Computed values

optB88-vdW on rev-vdW-DF2 geometries predicts that an ordered monolayer of the amine C4H11N (R-NH2 → RNH2*, R = butyl) on pristine Ir(111) (grafting density 4.49 molecules/nm², 2 per simulation cell) (remark: this kind of calculation missed its lab check; such changes were mostly too negative; noisy by about 0.05 eV) has a change in work function on coating of -3.35 eV.
HSE06 on r2SCAN geometries gives interstitial Mo in the core of the full 60° dislocation of cubic silicon (Si) in Fd$\bar{3}$m (Burgers vector 1/2⟨110⟩, line along ⟨110⟩, glide plane (111), core structure: glide set, with a 5/7 ring and its core atoms paired along the line, one defect per 15.4 Å of line) (remark: the same calculation in r2SCAN missed its lab check) a binding energy to the dislocation (positive if they attract, charge 0) of 0.37 eV and a binding energy to the dislocation (positive if they attract, charge +1) of 0.51 eV.
DFT-r2SCAN gives MgZnO2 (Pmc21) with W on 12.5% of the Mg sites (2.6×10²¹ cm⁻³) (ordered alloy, periodic array of neutral dopants, at the undoped r2SCAN lattice, no spin-orbit coupling) (remark: not checked against measurements; the host is distorted throughout the cell) a calculated mean energy of the minority-spin impurity band in the gap (above the valence band edge) of 2.16 eV, a calculated bottom of the minority-spin impurity band in the gap (above the valence band edge) of 1.69 eV, a calculated top of the minority-spin impurity band in the gap (above the valence band edge) of 2.32 eV, a filling of the minority-spin impurity band in the gap of 100 %, a share on W of the minority-spin impurity band in the gap of 21 % and a share on W's neighbors of the minority-spin impurity band in the gap of 16 %.
harmonic transition-state theory on RPBE//rev-vdW-DF2 predicts that the reaction Rh(MeCp)(chd)* → Rh(cyclo[C(CH2)CHCHCHCH])(chd)* + H* on Rh(111) precovered with 7.6 CO per nm² (1.57 nm² cell, chd: 1,3-cyclohexadiene) (remark: any barrier to entering the layer is left out; may be too fast, as any rise to the separated fragments isn't counted) has a log10 of the reaction probability per collision from the gas (300 °C, if the layer doesn't block it) of -16.5.
RPBE//r2SCAN+rVV10 gives the etch step (*O)3Si(OCH3) + H2O(g) → (*O)3Si(OH) + CH3OH(g) (H2O replacing OCH3) on α-cristobalite SiO2(101) with 4.9 OCH3 per nm² (1.63 nm² cell) (remark: not checked against measurements) an adsorption energy before reaction (negative if bound) of -0.03 eV, a reaction energy (from the separated reactants to the separated products) of 0.04 eV, a reaction energy (from the separated reactants to the separated products, at the best site found) of -0.14 eV, a reaction energy (from the separated reactants to the adsorbed products, before desorption) of 0.10 eV and a desorption energy of the gaseous product of -0.06 eV.
PBEsol ΔSCF on r2SCAN+rVV10 geometries gives a surface Al atom (bonded to 3 N, and to O of the adsorbate; level with the adsorbate-free surface's top heavy atom; Al-N 1.83 to 1.94 Å, Al-adsorbate O 1.90 Å) beside intact adsorbed CoCp(CO)2 on clean AlN(10$\bar{1}$0) surface (at a coverage of 1.08/nm²) (remark: its lab check passed, but had no case like this) a core-level Al 2p3/2 binding-energy shift (relative to the substrate's own line) of 1.26 eV.
DFT-r2SCAN predicts that an O atom (bonded to 1 In and 3 Zn; to 1 In and 2 Zn without the defect; 3.21 Å from the defect) at two interstitial H from a split H2 (charge 0; as one H on metal and a hydroxyl; the metals nearest to either H are Zn at 1.6 Å, Zn at 1.7 Å, In at 2.6 Å, Zn at 2.6 Å and In at 2.6 Å) in amorphous In-Zn oxide (In:Zn = 2:1) (remark: such values missed their lab check; a learned potential made the glass; the sign means little, as η is near 1) has a quadrupole coupling C_Q of ¹⁷O of 2.05 MHz and a field-gradient asymmetry η of 0.91.
DFT-r2SCAN gives a Ga atom (bonded to 4 O; 3.26 Å from the defect) at interstitial H (charge -1; as H on metal; nearest metals Zn at 1.7 Å, Ga at 1.7 Å, Zn at 2.5 Å, Ga at 2.9 Å and Ga at 3.1 Å) in amorphous ternary oxide containing gallium and zinc in a mole ratio of 5 to 1 (remark: not checked against measurements; a learned potential made the glass; usually not the lowest form at this charge; without the cell's charged background, about 0.2 eV higher per unit of positive charge; with the core hole its sign may differ) an initial-state Ga 1s binding-energy shift (relative to its element's mean in the defect-free film) of 0.27 eV and an initial-state Ga 1s binding-energy shift (relative to the same atom without the defect) of 0.12 eV.
r2SCAN ΔSCF predicts that a H–vacancy defect pair (H$_{i}$–V$_{O}$) in zircon-type hafnium silicate (charge -3, atom: Si with 1 H at 1.75 Å, 3 O at 1.76 to 1.79 Å and 1 Hf at 2.52 Å, 1.2 Å from the defect) (remark: such values missed their lab check; the frozen core may make Si's shifts 10 to 20% too large) has a core-level Si 2p binding-energy shift (relative to the perfect crystal) of -3.23 eV, an initial-state part of the Si 2p shift (relative to the perfect crystal) of -2.33 eV and a final-state (screening) part of the Si 2p shift (relative to the perfect crystal) of -0.90 eV.
r2SCAN on HSE06 geometries gives a Si–In defect pair (Si$_{Hf}$–In$_{Hf}$) in baddeleyite-type hafnium oxide (charge 0, spin 1/2, about C1 symmetry, nucleus: O with 1 Si at 1.73 Å and 1 Hf at 2.22 Å, with the most spin) (remark: a lower, rearranged state exists) a quadrupole coupling eQVzz/h of ¹⁷O of 7.99 MHz and a net spin on the atom (in its Voronoi cell) of 0.488 electrons.
RPBE on r2SCAN geometries predicts that a W dopant on a Ta site (W$_{Ta}$) in tetragonal Ta$_{4}$N$_{5}$ in I4/m (chemical potentials bounded by the elemental phases or spontaneous vacancy formation, competing compounds not considered) (remark: not checked against measurements) has a solution energy (Ta-rich, W from bulk W) of 2.09 eV and a solution energy (N-rich, W from bulk W) of 0.32 eV.
DFT-PBEsol predicts that the band of the rock of CH3 bonded to O (2 modes per cell) at the reacting site after the step MeOH → OMe* + H* (MeOH dissociates at a bond to H) on Ru(0001), with a quarter layer of O in hcp hollows (2×2) (1.0 nm² cell) (remark: not checked against measurements; the product may have lower forms) has an infrared intensity (per cell, field normal to the surface) of 0.1 km/mol.
r2SCAN ΔSCF on HSE06 geometries predicts that a Ge atom (bonded to 2 Si at 2.45 to 2.46 Å and 1 Ge at 2.53 Å; 0.0 Å from the defect's centre; 0.7 Å into the Si0.5Ge0.5 from the interface) at a Ge dangling bond (backed by two Si and one Ge) (charge -1; 0.7 Å into the Si0.5Ge0.5 from the interface) in a stack of SiO$_{2}$ on fully relaxed (001) Si$_{0.5}$Ge$_{0.5}$ (remark: atoms' shifts narrowly missed their lab check; one small model of the interface; the alloy is an ordered stand-in) has a core-level Ge 2p binding-energy shift (relative to the mean line inside the Si0.5Ge0.5 without the defect) of -1.18 eV.
LC-ωPBE-D3(BJ)/SMD//B3LYP-D4 gives the aqueous cleavage of the Si-Si bond of Si(OH)3-SiH2F (a cluster model of silicon) by HF (3 further explicit waters, etchant at 1 mol/L, associative path) (remark: this method missed its lab check) a Gibbs energy barrier at 25 °C (largest rise from the reactants or any minimum reached first) of 96.1 kJ/mol and a log10 of the Eyring rate per bond in s⁻¹ (25 °C, 1 mol/L of etchant) of -4.0.
DFT-r2SCAN predicts that a Si vacancy with added 3 H near the interface of HfO2/SiO2 on Si0.75Ge0.25(001) strained to Si (3.1 Å below interface 1 on the Si$_{0.75}$Ge$_{0.25}$ side, top SiO$_{2}$/Si$_{0.75}$Ge$_{0.25}$(001) interface) (remark: one site in one model; the defect moves or rebonds away from this site; not checked against measurements) has a binding energy (positive if bound) relative to 3 free H atoms (Fermi level at mid-gap of Si0.75Ge0.25) of 9.08 eV and a binding energy (positive if bound) relative to 3 free H atoms (Fermi level at the CBM of Si0.75Ge0.25) of 8.60 eV.
RPBE on rescaled r2SCAN geometries gives an excess argon atom in a-WSi$_{2}$ (in one cell, at the most stable site, with nearby atoms W 2.51, Si 2.82, Si 2.87 Å away, without zero-point energy) (remark: not checked against measurements; a site's energy may be too low, if the glass itself settled; a cell of the glass isn't fully settled; a most stable site has a host atom moved to another place, and a lower one may have been missed; a learned potential made the glass) a solution energy at the most stable site (per atom, from Ar gas) of 5.44 eV.
rev-vdW-DF2 gives CH2NHC adsorbed on Co/Si-terminated CoSi2(110) a net Bader charge on the adsorbate of -1.24 e, a work function change on adsorption (one adsorbate per 1.21 nm²) of -0.49 eV and a highest harmonic wavenumber of the adsorbate of 3336 cm-1.
LAK on r2SCAN geometries predicts that an O atom (bonded to 1 In and 2 Zn at 1.92 to 2.06 Å) in non-crystalline In–Ga–Zn oxide with [In]:[Ga]:[Zn] = 2:3:1 (melt-quench model no. 6, without defects) (remark: such values missed their lab check; a learned potential made the glass) has a quadrupole coupling C_Q of ¹⁷O of 3.52 MHz.
CCSD(T)//ωB97X-D3(BJ) predicts that the splitting of a free NbF$_{4}$Cl molecule into neutral NbF$_{4}$ and Cl fragments (remark: not checked against measurements) has a bond dissociation energy at 0 K of 3.61 eV.
r2SCAN on HSE06 geometries gives a Si–Hf defect pair (Si$_{Al}$–Hf$_{Al}$) in theta-alumina (charge +1, spin 1/2, on the Al site with 4 O at a mean 1.77 Å and the Al site with 6 O at a mean 1.93 Å, about Cs symmetry, nucleus: Si with 4 O at 1.63 to 1.66 Å, part of the defect, 3.23 Å from the atom with the most spin) (remark: this charge is never the stable one) a net spin on the atom (in its Voronoi cell) of 0.002 electrons.
PBE0-D3(BJ)//ωB97X-D3(BJ) predicts that the reactant complex of the gas-phase reaction RuCp2 + Si(NH2)(OSiH3)3 → Ru(NH2)Cp + Si(OSiH3)3(cyclo[CHCHCHCHCH]) (singlet; second reactant: a molecular model of an amino group on oxide; surface modeled: silicon oxynitride) (remark: not checked against measurements) has an enthalpy at 298 K relative to the separated reactants of -33.6 kJ/mol.
harmonic transition-state theory on RPBE//rev-vdW-DF2 predicts that the reaction MoOF4* → MoOF3* + F* on Mo(110) precovered with 7.1 CH3 per nm² (1.12 nm² cell) (remark: the barrier may be too high, as the path starts above the reactants' lowest state; the layer rearranges into a higher form than its reference, and a lower one may exist; any barrier to entering the layer is left out; may be too fast, as any rise to the separated fragments isn't counted) has a log10 of the reaction probability per collision from the gas (300 °C, if the layer doesn't block it) of -14.6.
DFT-HSE06 gives an O–Be defect pair (O$_{i}$–Be$_{Si}$) in 4H-silicon carbide (most stable geometry for each charge state) (remark: not checked against measurements) a lowest principal value of the elastic dipole (positive if it expands the crystal) (charge -1, Fermi level at the valence band top) of 4.5 eV, a middle principal value of the elastic dipole (positive if it expands the crystal) (charge -1, Fermi level at the valence band top) of 6.1 eV and a highest principal value of the elastic dipole (positive if it expands the crystal) (charge -1, Fermi level at the valence band top) of 25.1 eV.
r2SCAN with half a core hole gives an O atom (of a hydroxyl; neighbours In at 2.19 Å (which has 6 O), In at 2.24 Å (6 O), In at 2.48 Å (6 O); H at 0.979 Å; 0.98 Å from the defect) at interstitial H (charge +1; as a hydroxyl; nearest metals In at 2.5 Å, In at 2.7 Å, In at 2.9 Å, In at 3.0 Å and In at 3.1 Å) in amorphous ternary oxide containing indium and gallium in a mole ratio of 3 to 1 (remark: such values missed their lab check; a learned potential made the glass) a shift of the onset of the O K-edge absorption (relative to the same atom without the defect) of 2.26 eV and a shift of the centroid of the O K-edge absorption (relative to the same atom without the defect) of 1.29 eV.